First-principles data

the gas-phase ligand exchange Ta(CH3)3Cl2 + Si2H6 → TaH(CH3)3Cl + SiH3SiH2Cl; ωB97X-D3(BJ); reaction entropy at 298 K and 1 bar: 22.6 J/(mol K); zero-point contribution to the reaction enthalpy: 1.1 kJ/mol
amorphous SiO2 with 4.1 Si-CH3 groups/nm², reaction HfCl4 → HfCl3* + Cl*, 1.45 nm² cell, gas at 10 Pa; transition-state theory on rev-vdW-DF2//r2SCAN+rVV10 (remark: this method missed its lab check on sticking probabilities; an unconfirmed saddle; may include the release of crowding strain; one patch of a glass that a learned potential made; the slab may have a lower form; with estimated vibrations); log10 of the net rate per site in s⁻¹, ignoring competing reactions (150 °C): -13.3; log10 of the net rate per site in s⁻¹, ignoring competing reactions (250 °C): -10.7; log10 of the net rate per site in s⁻¹, ignoring competing reactions (350 °C): -8.9; log10 of the net rate per site in s⁻¹, ignoring competing reactions (450 °C): -7.6
cubic NaAg2 (Fd-3m, No. 227), r2SCAN structure; LAK + Boltzmann transport with a constant mean free path (remark: the same calculation in r2SCAN missed its lab check); apparent carrier density from the size of the mean Hall coefficient at 295 K: 3.75 ×10²² cm⁻³; Hall mobility at 295 K per nm of mean free path: 1.25 cm²/(V s)
rhombohedral Rh3Pb2S2 (R-3m, No. 166), r2SCAN structure; r2SCAN with spin–orbit coupling + Boltzmann transport with a constant mean free path (remark: not checked against measurements); transverse orbital magnetoresistance Δρ/ρ (averaged over three axes, with field times mean free path at 100 T nm): 1.6 %; transverse orbital magnetoresistance Δρ/ρ (averaged over three axes, with field times mean free path at 1000 T nm): 44 %; longitudinal orbital magnetoresistance Δρ/ρ (averaged over three axes, with field times mean free path at 100 T nm): 1.0 %; longitudinal orbital magnetoresistance Δρ/ρ (averaged over three axes, with field times mean free path at 1000 T nm): 26 %